* elemental silicon (Si) [Fd-3m], ordered alloy with Pb substituting for 1 of 16 Si atoms, Si15Pb (F-43m), uncharged cell, pure shear stress on (111) along [11-2], other stresses zero: GGA-PBEsol (remark: not checked against measurements; earlier instabilities weren't tested) theoretical shear strength at the first true-stress peak 5.42 GPa, engineering shear strain γ_m corresponding to the stress maximum 26.9 %, change in ideal shear strength relative to the pure host -19.1 %
* aluminium nitride (AlN) [P63mc], ordered alloy with Sc substituting for 1 of 6 Al atoms, hexagonal wurtzite, P31m-symmetric Al5ScN6 cell with no net charge, shear deformation in the (10-10)[-12-10] system, otherwise stress-free: RPBE (remark: not checked against measurements; earlier instabilities weren't tested) theoretical shear strength at the first true-stress peak 13.6 GPa, engineering shear strain γ_m corresponding to the stress maximum 22.8 %, change in ideal shear strength relative to the pure host -24.1 %